DFT results

| Compound | Space group | System | Functional | Remark | Ionization potential [eV] |
|---|---|---|---|---|---|
| Hf2Sn2S3Se5 | Cm, no. 8 | sheet, 1L | r²SCAN+D3(BJ) | - | 6.35 |
| In6Se5S | Cm, no. 8 | sheet, 2-layer stack | HSE06@PBE | doubtful | 6.13 |
| Ga3AlN2P2(010) slab | Cm, no. 8 | 3.5 Å thin film | DFT (LDA) | - | 5.95 |
| NaTaO3 (sodium tantalate) | Cmcm, no. 63 | (100) surface, 10.8 Å thin film | MS2 | - | 7.18 |